Simulation summary

formula, space group, system, theory, remark, result
TaSi₃Ge₄, "P4̄3m, cubic", -, PBEsol, -, DOS near E_F (about ±0.4 eV) 0.499 states/eV per atom; formation energy referenced to the F4̄3m phases of SiGe and TaGe 137.1 meV per atom
Zr-Ti-Zn compound ZrTi₃Zn₈, "P3m1, trigonal", "neutral V_{Ti} (next to 1 Ti, 12 Zn and 3 Zr), calculated in a cell of 36 atoms", r2SCAN+D3(BJ)-ATM, -, DOS near E_F (about ±0.4 eV) 0.469 states/eV per atom; spin polarization ratio near the Fermi energy -4.39 %; net spin magnetization integrated over the cell 13.66 μB; largest local magnetic moment (spin contribution) 1.354 μB
hafnium tantalum antimonide Hf₃TaSb₄, "R3, rhombohedral", -, mBEEF, -, DOS near E_F (about ±0.4 eV) 0.377 states/eV per atom
cadmium tin zinc oxide CdSn₆ZnO₈, "Pm, monoclinic", "neutral V_{Sn} (site 6 of 6), calculated in a cell of 32 atoms", HSE06+D3(BJ), -, DOS near E_F (about ±0.4 eV) 0.105 states/eV per atom
titanium iron aluminum silicide Ti₃FeAl₃Si₂, "P31m, trigonal", "neutral Fe_{Ti}, calculated in a cell of 27 atoms", HSE06, "doubtful: the cells may be in different spin or electronic states, so their differences needn't come from the stated change", DOS near E_F (about ±0.4 eV) 0.338 states/eV per atom
nickel gallium sulfide Ni₂GaS₃, "Cc, monoclinic", "neutral Ga_{Ni} (site 2 of 2), calculated in a cell of 36 atoms", HSE12s, -, DOS near E_F (about ±0.4 eV) 0.278 states/eV per atom
RuPtNi2Al4, P4/mmm, -, r2SCAN, -, DOS near E_F (about ±0.4 eV) 0.366 states/eV per atom
Hf-Fe-Au compound Hf₅Fe₂Au, "I4/mcm, tetragonal", "neutral Fe_{Au}, calculated in a cell of 32 atoms", AM05, -, DOS near E_F (about ±0.4 eV) 0.951 states/eV per atom